Calculated properties

Zr4Co4Si7 [I4/mmm] by r²SCAN -> bulk elastic modulus 188 GPa